Zr4IrRhCo2 [Amm2] | BEEF-vdW | density of states within about 0.2 eV of the Fermi level: 0.539 states/eV per atom
Ag2Bi2ZrO4Se2 [I4/mmm], -0.75% biaxial strain in the (001) plane | PBEsol | computed band gap: 0.59 eV
Sn2P3O10 [Cm] | vdW-DF-C09 (remark: doubtful: it includes the strain energy of another functional's geometry) | energy of formation: -1.89 eV per atom
LaIrGa2 [Cmcm] | rev-vdW-DF2 | energy of formation: -0.68 eV per atom
Sn2CuO3 [P21/m] | r2SCAN+rVV10 | net moment: 0.06 μB per atom
C3H5As3O8 [Cmc21] | r2SCAN+D3(BJ) | hole mass (harmonic mean over directions): 2.010 m_e
HfZrMn4 [F-43m], spins up-up-down-down | v2-sregTM | net moment: 0.00 μB per atom
La3Ag3Si2Ge [P-62m] | PBEsol | bulk modulus: 80 GPa
RbIrAsO6 [P312] | MACE-MPA-0 (machine-learned potential) | lowest optical phonon at the zone centre (negative if imaginary): 58.62 cm⁻¹
Rb2GeClBr5 [I4mm], constrained to the Cs2GeClBr5 lattice | CAM-B3LYP | computed smallest direct gap: 4.987 eV
Rh3Cd2In [P4/mmm] | r2SCAN | energy of formation: -0.29 eV per atom
CuAuIn [Imma] | PBEsol (remark: doubtful) | density of states within about 0.2 eV of the Fermi level: 0.254 states/eV per atom
bcc Fe, under uniaxial strain of -0.8% in the [111] direction | LDA+SOC | net moment: 2.02 μB per atom [measured: unstrained Fe (Im-3m): saturation moment per atom 2.22 μB (ground state)]
Hf3Pt2NiAl3 [P-62m], under uniaxial strain of +2.4% in the [0001] direction | HSE06 | density of states within about 0.2 eV of the Fermi level: 0.284 states/eV per atom
Ru2PtNiAl4 [P4mm] | PET-OMat-S (machine-learned potential) | energy of formation: -0.76 eV per atom
CrTi2NbN4 [I-4m2] | PBEsol | net moment: 0.30 μB per atom
Pd6TlSb [P4/mmm] | PET-OMAD-S (machine-learned potential) | volume: 15.9 Å³ per atom
C8H28F6N2O4V2 [P-1], 2 GPa | DD-r2SCANH | largest spin moment on one atom: 1.097 μB
CuNiAl12 [R-3], -0.5% uniaxial strain along [11-20] | PET-MAD-S 1.6 (machine-learned potential) | volume: 14.8 Å³ per atom
Ga4N2PSb [Cm] | r2SCAN+rVV10 | energy of formation: 0.10 eV per atom
Fe2NiZnP [P4/mmm] | AM05 (remark: not the ground state) | density of states within about 0.2 eV of the Fermi level: 0.832 states/eV per atom | spin polarisation near the Fermi level: -52.10 % | largest spin moment on one atom: 1.873 μB
Ga4Al3N3Sb4 [R3m] | HSE06 | computed band gap: 0.00 eV
Ru2Nb2C3 [C2/m], constrained to the Cr2Nb2C3 lattice | r2SCAN | mean distance to the nearest neighbour: 2.033 Å | mean distance from the Ru site to its 4 nearest neighbours: 2.002 Å
K2Pd [P6/mmm] | PBEsol | volume: 28.0 Å³ per atom
TaFe4Cd [F-43m] | LDA | volume: 12.4 Å³ per atom
CaCu3O4 [Cmmm] | optB86b-vdW+SOC | net moment: 0.04 μB per atom
RuO2 [P42/mnm] | PBEsol | density of states within about 0.2 eV of the Fermi level: 0.586 states/eV per atom | shear modulus (Hill average): 97.32 GPa | Young's modulus (Hill average): 262.2 GPa | elastic constant C11: 314.6 GPa | elastic constant C12: 271.1 GPa | elastic constant C13: 217.2 GPa
RbHgCO3F [P-6m2], on the lattice of RbCdCO3F | PBEsol (remark: doubtful: the gap is so narrow that the bands may be crossed or inverted) | computed smallest direct gap: 0.364 eV
PbHgSTe [I-4m2] | r2SCAN | density of states within about 0.2 eV of the Fermi level: 0.264 states/eV per atom
ordered Ta0.5Nb0.5S2 [P-3m1] | LDA | density of states within about 0.4 eV of the Fermi level: 0.685 states/eV per atom
Mn2IrO4 [Cmmm] | HSE06 | computed band gap: 0.00 eV
Rh6CoPt [Cmmm] | PBEsol | energy of formation: 0.02 eV per atom